{"formula": "silicon carbide", "sg": "F-43m", "case": "P substituting for C at an undissociated screw dislocation, Burgers vector 1/2⟨110⟩, line along ⟨110⟩, core structure: glide set, reconstructed with a double period, one defect per 12.3 Å of line", "xc": "r²SCAN", "nearest-neighbor distance of P at the dislocation core, charge state +1 [Å]": 1.84, "Loewdin partial charge of the phosphorus atom at the dislocation core, for overall defect charge +1 [e]": 0.28, "separation between the most favourable binding site and the centre of the dislocation core in charge state +1 [Å]": 0.5, "excess Voronoi volume, in the undecorated dislocation core, of the lowest-energy site for defect charge +1 [%]": -5.6}
{"formula": "GaAs", "sg": "F-43m", "case": "P on As's site at the Ga core of the 90° Shockley partial, Burgers vector 1/6⟨112⟩, line along ⟨110⟩, glide plane (111), core structure: glide set, with the double-period reconstruction, one defect per 16.0 Å of line", "xc": "r²SCAN", "dNN(P), bulk, q = 0 [Å]": 2.39, "Löwdin charge of P in the bulk, charge state 0 [e]": -0.07, "V_rel in bulk (charge state 0) [Å^3]": -5.4}